{"formula": "bare (0001)-oriented β-Si3N4 surface", "case": "N atom (in C8H19N2Si; bonded to C and Si, and to Si of the surface; N-C 1.53 Å, N-Si 1.84 Å, N-surface Si 1.77 Å) of reacted SiH2(NHtBu)2 (split into C8H19N2Si (on N and Si), H (on Si) and 2 × H (on N)), θ = 0.67 nm⁻²", "xc": "r2SCAN ΔSCF on r2SCAN+rVV10 geometries", "remark": "its lab check passed, but had no case like this; the surface is metastable, as it has a lower form; other products may be lower", "N 1s core-level binding energy (CLBE, from the surface's pre-adsorption vacuum level, aligned to one measured peak) [eV]": 403.30, "ΔBE(N 1s) vs. the substrate peak [eV]": 0.66, "N 1s CLS in the initial-state approximation, relative to the substrate peak [eV]": 0.77, "final-state relaxation term in BE(N 1s) − BE(substrate N 1s) [eV]": -0.11}
{"formula": "InGaZnO4", "sg": "P2/m", "case": "N on O's site next to N on O's site, Ga and Zn ordered in rows, charge -1, spin 1/2, on the O site with 2 Ga and 2 Zn at a mean 2.03 Å and the O site with 2 Ga and 2 Zn at a mean 2.03 Å, about C1 symmetry, nucleus: O with 2 Ga at 1.87 to 2.19 Å and 2 Zn at 1.97 Å, 2.77 Å from the atom with the most spin", "xc": "PBEsol on HSE06 geometries", "remark": "the sign means little, as η is near 1", "¹⁷O quadrupole coupling constant [MHz]": -2.67}
{"formula": "amorphous In-Ga-Zn-O (In:Ga:Zn = 2:2:1)", "case": "O atom (of a hydroxyl; neighbours Ga at 1.83 Å (which has 4 O), In at 2.18 Å (5 O); H at 0.986 Å; 0.99 Å from the defect) at interstitial H (charge +1; as a hydroxyl; nearest metals Ga at 2.3 Å, Ga at 2.5 Å, Zn at 2.6 Å, In at 2.7 Å and Zn at 3.2 Å), 1 eV line broadening, absolute energy scale set by the measured peak of ZnO", "xc": "r2SCAN with half a core hole", "remark": "not checked against measurements; a learned potential made the glass", "O K-edge σ_abs at peak 1 of 2 [Mb]": 0.48, "cross section at the 2nd of 2 maxima in the O K-edge NEXAFS [Mb]": 1.53}
{"formula": "reaction Ir(EtCp)(cod)* → Ir(cyclo[CCH2CH2CHCHCH2CH2CH])(EtCp)* + H* on Ir(100)", "case": "cod: 1,5-cyclooctadiene", "xc": "RPBE//rev-vdW-DF2", "saddle-point energy with respect to the gaseous reactant [eV]": 1.07}
{"formula": "rhodium (Rh)", "sg": "#225", "case": "free-standing 0.98 nm diameter [100] nanowire, 21 atoms/cell, 300 K, I ∥ wire axis", "xc": "DFT (r2SCAN)", "remark": "not checked against measurements; magnetic here, unlike the bulk, perhaps spuriously; functionals differ widely on its moments; another spin state competes", "ballistic quantum conductance at ΔEF = -0.2 eV [G₀]": 13.6, "ballistic quantum conductance at ΔEF = -0.1 eV [G₀]": 14.3, "ballistic quantum conductance at ΔEF = +0.1 eV [G₀]": 12.4, "ballistic quantum conductance at ΔEF = +0.2 eV [G₀]": 11.0}
{"formula": "lone Pt adatom on 1.5% biaxially compressed Ru(0001)", "xc": "DFT (PBEsol)", "remark": "the same calculation in r2SCAN+rVV10 missed its lab check on metal adatoms", "energy of adsorption from the free atom (negative for stable adsorption) [eV]": -5.760}
{"formula": "clean Cu(110)", "case": "ordered monolayer of the phosphonic acid C10H6F17O3P (R-PO(OH)2 → RPO3H* + ½ H2, R = 1H,1H,2H,2H-perfluorodecyl), areal density 3.19 nm⁻², 2-molecule supercell", "xc": "r2SCAN+rVV10 on rev-vdW-DF2 geometries", "remark": "this kind of calculation missed its lab check; such changes were mostly too negative; a thicker slab binds a little more weakly", "work function difference (coated minus uncoated) [eV]": 0.25}
{"formula": "beta-silicon carbide", "case": "cobalt substituting for silicon, 3C polytype, charge -1, spin 2, about D2d symmetry, nucleus: Si with 4 C at 1.85 to 1.90 Å, 3.07 Å from the atom with the most spin, mean of 4 alike", "xc": "r2SCAN on HSE06 geometries", "remark": "the isotropic part lacks core polarization", "Fermi-contact hyperfine coupling a for silicon-29 [MHz]": -5.34, "anisotropic part b of the silicon-29 hyperfine interaction (where A∥ = a + 2b) [MHz]": -0.77}
{"formula": "rutile tin dioxide", "sg": "#136", "case": "zinc substituting for tin neighboring zinc substituting for tin, charge -3, spin 1/2, about Cs symmetry, nucleus: Sn with 6 O at 2.00 to 2.08 Å, 4.66 Å from the atom with the most spin", "xc": "r2SCAN on HSE06 geometries", "net spin within the atom's Voronoi cell [electrons]": -0.001}
{"formula": "SiH3Cl* → SiH3* + Cl* on Co/Si-terminated CoSi(100) with 8.5 Cl/nm² preadsorbed", "case": "surface cell area 1.17 nm²", "xc": "r2SCAN+rVV10//rev-vdW-DF2", "remark": "the same calculation in rev-vdW-DF2 missed its lab check on clean surfaces' barriers; the surface itself rearranges; an adsorbed state may be short-lived; the saddle has no imaginary mode on a rigid slab; the layer rearranges into a higher form than its reference, and a lower one may exist; the slab's lower magnetic state isn't used", "energy barrier for the surface reaction from the adsorbed initial state [eV]": 3.39}
{"formula": "amorphous In-Ga-Zn-O (In:Ga:Zn = 1:2:1)", "case": "O atom (bonded to 4 In; 2.85 Å from the defect) at an O vacancy holding one H (charge -1; as H on metal; the missing O was bonded to 2 In, 1 Ga and 1 Zn; nearest metals Zn at 1.9 Å, In at 2.3 Å, In at 2.3 Å, Ga at 2.5 Å and In at 3.4 Å)", "xc": "HSE06 on r2SCAN geometries", "remark": "such values missed their lab check; a learned potential made the glass; it may ionize in a larger cell; metals trap two of the electrons, and in HSE06 such forms are almost never as stable as charge +1", "¹⁷O NMR quadrupolar coupling parameter C_Q [MHz]": -1.31}
{"formula": "gas-phase ligand-exchange intermediate (reactants HfH2Cl2 + AlH3, products HfH3Cl + AlH2Cl)", "case": "on the singlet surface, new bonds made with the old ones still present", "xc": "ωB97X-D3(BJ)", "entropy relative to the separated reactants at 298 K and 1 bar [J/(mol K)]": -141.6, "Hf–Al bond length (additional bond between the reactants) [Å]": 3.15, "Mayer bond order of the additional Hf–Al bond between the two reactants": 0.17, "sum of Hirshfeld charges on the atoms of the first reactant [e]": 0.05}
{"formula": "splitting of the silicon model compound Si(SiH3)F2-SiH3 at the Si-Si bond by the F⁻ anion in water", "case": "no explicit water beyond the model, etchant concentration 1 mol·L⁻¹, associative mechanism", "xc": "DLPNO-CCSD(T)/CBS//B3LYP-D4 plus ωB97M-V/SMD solvation", "remark": "this method missed its lab check; no saddle was found, so a constrained structure stands in for it; with so few waters the separated reactants lie too high, so the etchant seems too reactive", "Gibbs free energy change at 25 °C from the separated reactants to transition state 1 (Si-F bond-forming step) [kJ/mol]": 18.4, "ΔG(separated reactants → TS2) for Si–Si bond cleavage at 25 °C [kJ/mol]": -27.8}
{"formula": "OH-terminated monoclinic HfO2(001) (7.6 bridging OH nm⁻²)", "case": "band of the skeletal bend at Hf bonded to six O (mixed with the Mo-O stretch of O bonded to two Hf and Mo; skeletal bend at Mo bonded to Cl and five O; one mode per cell) at the reacting site before the step O-H* + O-MoO2Cl* → (O)2MoO2* + HCl (earlier: MoO2Cl2 binds at O-H and loses Cl as HCl), cell area 1.1 nm²", "xc": "r2SCAN+rVV10", "remark": "less sure, as it couples to atoms that were held", "weight of the assigned motion in the band [%]": 18}
{"formula": "zirconia (ZrO2)", "sg": "#29", "case": "polar o-phase (b < c < a setting), uniaxial tensile stress along [100], lateral stresses relaxed", "xc": "DFT (r2SCAN)", "true stress in tension at 5.6% strain [GPa]": 9.25, "true stress in tension at 6.2% strain [GPa]": -1.59, "true stress in tension at 7.5% strain [GPa]": -0.56}
{"formula": "the reaction H2O* + O* → 2 OH* on Ni-terminated δ-Ni2Si(100) (axes b < a < c) precovered with 15.3 Si per nm²", "case": "1.05 nm² cell", "xc": "harmonic transition-state theory on r2SCAN+rVV10//rev-vdW-DF2", "remark": "the same calculation in rev-vdW-DF2 missed its lab check on clean surfaces' barriers", "log10 of the backward rate constant in site⁻¹ s⁻¹ at 300 °C and unit coverages": 10.5}